Computed values

With r2SCAN meta-GGA, we obtain for GeV4S8 (space group I-4m2, No. 119) a c-axis electron effective mass of 0.83 m_0.

With r2SCAN meta-GGA, we obtain for TlAgRhF6 (space group P312, No. 149) an in-plane electron effective mass m*ab of 5.7 m_0 and a c-axis electron effective mass of 8.9 m_0.

With r2SCAN meta-GGA, we obtain for RbTeF6 (space group R-3m) an in-plane electron effective mass m*ab of 5.2 m_0 and a c-axis electron effective mass of 7.8 m_0.

Calculations on CaBiF6 (space group R-3) with r2SCAN meta-GGA yield an in-plane electron effective mass m*ab of 21 m_0 and a c-axis electron effective mass of 29 m_0.

Calculations on PuCl2F (space group R3m, No. 160) with r²SCAN+rVV10 yield an in-plane electron effective mass m*ab of 33 m_0.

With r2SCAN meta-GGA, we obtain for Fr2BiF6 (space group P-3m1, No. 164) an in-plane electron effective mass m*ab of 6.6 m_0 and a c-axis electron effective mass of 9.4 m_0.

Calculations on Ba5TaN4F2 (space group Amm2, No. 38) with r2SCAN meta-GGA yield a c-axis electron effective mass of 1.1 m_0, an electron effective mass along the b axis of 1.3 m_0 and an electron effective mass along the a axis of 2.4 m_0.

With r2SCAN meta-GGA, we obtain for Ba7Bi(BO3)6 (space group R-3, No. 148) an in-plane electron effective mass m*ab of 24 m_0 and a c-axis electron effective mass of 16 m_0.

With r²SCAN+U+rVV10, we obtain for Fe2OsCl8 (space group P-1, No. 2) an electron eff. mass (6° off the (100) normal) of 9.5 m_0.

Calculations on RhAs2O6 (space group C2/m, No. 12) with r2SCAN meta-GGA yield an electron m* at 18° relative to [101] of 0.63 m_0, an electron effective mass along the b axis of 1.8 m_0 and an electron m* at 14° relative to [10−1] of 14 m_0.

With r²SCAN+U, we obtain for MnCr3P6Te2O24 (space group P1, No. 1) an effective mass of electrons in the [10−1] direction of 5.9 m_0.

Calculations on Ag3(CO3)2 (space group P-1, No. 2) with r²SCAN+rVV10 yield an effective mass of electrons in the [110] direction of 4.6 m_0 and an electron m* at 3° relative to the a–b plane normal of 24 m_0.

With r²SCAN+U+rVV10, we obtain for MnAsF2 (space group P2_1/m, No. 11) an electron effective mass along the b axis of 0.17 m_0.

Calculations on AgMgPdF6 (space group C2/c, No. 15) with r2SCAN meta-GGA yield an electron effective mass along the b axis of 3.6 m_0, an electron m* at 4° relative to [10−1] of 4.5 m_0 and an electron m* at 29° relative to [101] of 18 m_0.

Calculations on MgCoFeO4 (space group P4_122, No. 91) with r²SCAN+U yield an in-plane electron effective mass m*ab of 11 m_0.

Calculations on CuPtF6 (space group P-1, No. 2) with r2SCAN meta-GGA yield an electron m* at 9° relative to [011] of 7.1 m_0, an electron m* at 23° relative to [11−1] of 15 m_0 and an electron m* at 8° relative to [1−10] of 23 m_0.

Calculations on Sc2RhPuO8 (space group Cmmm, No. 65) with r2SCAN meta-GGA yield a c-axis electron effective mass of 3.2 m_0, an electron effective mass along the a axis of 19 m_0 and an electron effective mass along the b axis of 23 m_0.

With r²SCAN+U+rVV10, we obtain for MnAuBr4 (space group P-1, No. 2) an electron m* at 6° relative to [111] of 0.35 m_0, an electron m* at 9° relative to [11−1] of 6.7 m_0 and an effective mass of electrons in the [1−10] direction of 13 m_0.

With r²SCAN+rVV10, we obtain for Ba6P3Cl2 (space group C2/m) an electron m* at 9° relative to the a–b plane normal of 0.60 m_0, an effective electron mass at 9° to the a direction of 0.70 m_0 and an electron effective mass along the b axis of 0.71 m_0.